- V_O near the a-SiO₂/a-InGaZnO₄ interface, 2.2 Å into the a-InGaZnO₄ from interface 2: r²SCAN (remark: one site in one model; one charge is only metastable; the glass itself may hold the carrier; the defect moves or rebonds away from this site; an unsure charge correction; a lower structure may be missing; the same calculation in HSE06 missed its lab check) trap energy E_T − E_V for the +2/+1 transition, with respect to the a-InGaZnO₄ valence band 2.16 eV, trap energy E_T − E_V for the +2/0 transition, with respect to the a-InGaZnO₄ valence band 1.66 eV